| Formula | Case | Theory | Remark | Result |
|---|---|---|---|---|
| amorphous In-Ga-Zn oxide (In:Ga:Zn = 1:3:2) | Ga atom (with a share of the trapped electrons; neighbours O at 1.87, 1.89 and 1.94 Å; nearest metal Ga at 2.48 Å; 1.52 Å from the defect) at an O vacancy holding one H (charge -1; as H on metal; the missing O was bonded to 1 In and 2 Ga; nearest metals Ga at 1.5 Å, Ga at 1.7 Å, In at 2.7 Å, Zn at 3.1 Å and In at 3.5 Å) | DFT (r2SCAN) | such values missed their lab check; a learned potential made the glass; metals trap two of the electrons, and in HSE06 such forms are almost never as stable as charge +1 | quadrupole interaction constant C_Q of the ⁷¹Ga nucleus 26.8 MHz; electric field gradient asymmetry parameter 0.81 |
| amorphous phase of InGaZnO4 (270 K/ps quench) | Ga atom (neighbours O at 1.80, 1.82 and 1.91 Å; H at 1.63 Å; nearest metal Zn at 3.13 Å; 1.63 Å from the defect) at an O vacancy holding two H (charge 0; as two H on metals; the missing O was bonded to 2 Ga and 1 Zn; nearest metals Zn at 1.8 Å, Ga at 2.0 Å, Ga at 2.2 Å, In at 3.6 Å and Zn at 3.7 Å) | HSE06 on r2SCAN geometries | such values missed their lab check; a learned potential made the glass; includes a lasting rearrangement of the glass | quadrupole interaction constant C_Q of the ⁷¹Ga nucleus -15.1 MHz; electric field gradient asymmetry parameter 0.83 |
| amorphous mixed oxide of indium, gallium and zinc in the atomic proportions 1:1:4 | Ga atom (bonded to 4 O; 3.53 Å from the defect) at an O vacancy holding one H (charge -1; as H on metal; the missing O was bonded to 1 In and 3 Zn; nearest metals Ga at 1.5 Å, In at 1.8 Å, Zn at 2.5 Å, Zn at 2.6 Å and Zn at 3.3 Å) | DFT (r2SCAN) | such values missed their lab check; a learned potential made the glass; metals trap two of the electrons, and in HSE06 such forms are almost never as stable as charge +1 | quadrupole interaction constant C_Q of the ⁷¹Ga nucleus -13.0 MHz; electric field gradient asymmetry parameter 0.43 |
| Ga2O3 with an amorphous structure | Ga atom (bonded to 5 O at 1.82 to 2.23 Å), defect-free, quenched sample 3 | HSE06 on r2SCAN geometries | such values missed their lab check; a learned potential made the glass | quadrupole interaction constant C_Q of the ⁷¹Ga nucleus -21.2 MHz |